Simulation summary

Compound & System & Theory & Remark & Result \\
\hline
monoclinic (P21/c) ZrO2 with Zn on 9.38% of the cation sites and compensating vacancies on 4.69% of the O sites & stress-free, one quasi-random Zr29Zn3O61 cell & r²SCAN+rVV10 & - & mean net Bader charge of Zn 1.38 e; mean net Bader charge of Zr 2.67 e; mean net Bader charge of O -1.34 e \\
Zn₀.₆₇Mg₀.₃₃O:Se (wurtzite, 8.33% of anion sites substituted) & stress-free, one quasi-random Zn32Mg16O44Se4 cell & r²SCAN+rVV10 & - & mean net Bader charge of Zn 1.22 e; mean net Bader charge of Mg 1.74 e; mean net Bader charge of Se -0.91 e; mean net Bader charge of O -1.44 e \\
vacancy-compensated Sc-doped ZnO in the layered hexagonal phase, kept flat, with 4.17% Sc and 2.08% vacancies per cation site & stress-free, one quasi-random Zn45Sc2O48 cell & r²SCAN+rVV10 & - & mean net Bader charge of Zn 1.31 e; mean net Bader charge of Sc 2.04 e; mean net Bader charge of O -1.31 e \\
gallium-doped zinc blende Zn₀.₆₇Mg₀.₃₃O, 12.5% of cation sites, with vacancy compensation on 6.25% of cation sites & stress-free, one quasi-random Zn23Mg16Ga6O48 cell & r²SCAN+rVV10 & - & mean net Bader charge of Zn 1.27 e; mean net Bader charge of Mg 1.73 e; mean net Bader charge of Ga 1.90 e; mean net Bader charge of O -1.42 e \\
polar orthorhombic (Pca21) HfO2 with Zn on 9.38% of the cation sites and compensating vacancies on 4.69% of the O sites & stress-free, one quasi-random Hf29Zn3O61 cell & r²SCAN+rVV10 & - & mean net Bader charge of Zn 1.37 e; mean net Bader charge of Hf 2.72 e; mean net Bader charge of O -1.36 e \\
wurtzite ZnO with Al on 8.33% of the cation sites and compensating vacancies on 4.17% of the cation sites & stress-free, one quasi-random Zn42Al4O48 cell & r²SCAN+rVV10 & - & mean net Bader charge of Zn 1.29 e; mean net Bader charge of Al 2.56 e; mean net Bader charge of O -1.35 e \\
rock salt Zn0.67Mg0.33O with Sn on 2.08% of the cation sites and compensating vacancies on 2.08% of the cation sites & stress-free, one quasi-random Zn30Mg16SnO48 cell & r²SCAN+rVV10 & - & mean net Bader charge of Zn 1.32 e; mean net Bader charge of Mg 1.75 e; mean net Bader charge of Sn 2.50 e; mean net Bader charge of O -1.46 e \\
layered hexagonal (held flat) ZnO with Mg on 16.7% of the cation sites & clamped to the wurtzite phase's (0001) plane at +1% biaxial strain, one quasi-random Zn40Mg8O48 cell & r²SCAN+rVV10 & - & mean net Bader charge of Zn 1.30 e; mean net Bader charge of Mg 1.74 e; mean net Bader charge of O -1.37 e \\
rock salt ZnO with Cd on 50% of the cation sites & stress-free, one quasi-random Zn24Cd24O48 cell & r²SCAN+rVV10 & an electronic state is unsure & mean net Bader charge of Zn 1.31 e; mean net Bader charge of Cd 1.25 e; mean net Bader charge of O -1.28 e \\
zinc-doped tetragonal ZrO₂ (space group P42/nmc) with Zn on 3.12% of its cation sites and compensating vacancies on 1.56% of its O sites & clamped to the polar phase's (111) plane at 0% biaxial strain, in its own lowest orientation, one quasi-random Zr31ZnO63 cell & r²SCAN+rVV10 & - & mean net Bader charge of Zn 1.36 e; mean net Bader charge of Zr 2.69 e; mean net Bader charge of O -1.35 e \\
wurtzite ZnO with Cd on 25% of the cation sites & (0001) film at +1% biaxial strain, one quasi-random Zn36Cd12O48 cell & r²SCAN+rVV10 & - & mean net Bader charge of Zn 1.29 e; mean net Bader charge of Cd 1.21 e; mean net Bader charge of O -1.27 e \\
ZnO (wurtzite), Cd content 4.17% of cation sites & stress-free, one quasi-random Zn46Cd2O48 cell & r²SCAN+rVV10 & - & mean net Bader charge of Zn 1.29 e; mean net Bader charge of Cd 1.21 e; mean net Bader charge of O -1.29 e \\
ZnO (wurtzite), Sr content 4.17% of cation sites & stress-free, one quasi-random Zn46Sr2O48 cell & r²SCAN+rVV10 & - & mean net Bader charge of Zn 1.28 e; mean net Bader charge of Sr 1.55 e; mean net Bader charge of O -1.29 e \\
B3-type ZnO with cation-site occupancies of 16.7% Li and 16.7% B & stress-free, one quasi-random Zn32Li8B8O48 cell & r²SCAN+rVV10 & - & mean net Bader charge of Zn 1.29 e; mean net Bader charge of B 2.42 e; mean net Bader charge of Li 0.89 e; mean net Bader charge of O -1.41 e \\
wurtzite ZnO with 4.17% Li and 4.17% Ga on the cation sublattice & stress-free, one quasi-random Zn44Li2Ga2O48 cell & r²SCAN+rVV10 & - & mean net Bader charge of Zn 1.29 e; mean net Bader charge of Li 0.89 e; mean net Bader charge of Ga 1.91 e; mean net Bader charge of O -1.30 e \\
Zn₀.₆₇Mg₀.₃₃O in the sodium chloride structure with Na occupying 4.17% of the cation positions and 2.08% of the O positions left vacant to balance the charge & stress-free, one quasi-random Zn30Mg16Na2O47 cell & r²SCAN+rVV10 & - & mean net Bader charge of Zn 1.31 e; mean net Bader charge of Mg 1.75 e; mean net Bader charge of Na 0.85 e; mean net Bader charge of O -1.47 e \\
ZnO (wurtzite), Be content 25% of cation sites & (0001) film at -2% biaxial strain, one quasi-random Zn36Be12O48 cell & r²SCAN+rVV10 & - & mean net Bader charge of Zn 1.28 e; mean net Bader charge of Be 1.76 e; mean net Bader charge of O -1.40 e \\
ZnO (wurtzite), Ca content 33.3% of cation sites & stress-free, one quasi-random Zn32Ca16O48 cell & r²SCAN+rVV10 & - & mean net Bader charge of Zn 1.26 e; mean net Bader charge of Ca 1.53 e; mean net Bader charge of O -1.35 e \\
wz-ZnO & (0001) film at -3% biaxial strain & r²SCAN+rVV10 & - & mean net Bader charge of Zn 1.29 e; mean net Bader charge of O -1.29 e \\
wurtzite ZnO:Al with 12.5% cation-site substitution and 6.25% of cation sites vacant for charge compensation & stress-free, one quasi-random Zn39Al6O48 cell & r²SCAN+rVV10 & - & mean net Bader charge of Zn 1.29 e; mean net Bader charge of Al 2.57 e; mean net Bader charge of O -1.37 e \\
zinc blende ZnO with Cd on 41.7% of the cation sites & stress-free, one quasi-random Zn28Cd20O48 cell & r²SCAN+rVV10 & - & mean net Bader charge of Zn 1.28 e; mean net Bader charge of Cd 1.20 e; mean net Bader charge of O -1.25 e \\
wurtzite ZnO with 25% Li and 25% Ga on the cation sublattice & stress-free, one quasi-random Zn24Li12Ga12O48 cell & r²SCAN+rVV10 & - & mean net Bader charge of Zn 1.28 e; mean net Bader charge of Li 0.89 e; mean net Bader charge of Ga 1.90 e; mean net Bader charge of O -1.34 e \\
wurtzite Zn0.67Mg0.33O with Zr on 2.08% of the cation sites and compensating vacancies on 2.08% of the cation sites & stress-free, one quasi-random Zn30Mg16ZrO48 cell & r²SCAN+rVV10 & - & mean net Bader charge of Zn 1.28 e; mean net Bader charge of Mg 1.74 e; mean net Bader charge of Zr 2.58 e; mean net Bader charge of O -1.43 e \\
tetragonal (P42/nmc) Hf0.5Zr0.5O2 with Zn on 9.38% of the cation sites and compensating vacancies on 4.69% of the O sites & stress-free, one quasi-random Zr15Hf14Zn3O61 cell & r²SCAN+rVV10 & the tetragonal cell is distorted, and is tetragonal only on average & mean net Bader charge of Zn 1.36 e; mean net Bader charge of Hf 2.73 e; mean net Bader charge of Zr 2.69 e; mean net Bader charge of O -1.35 e \\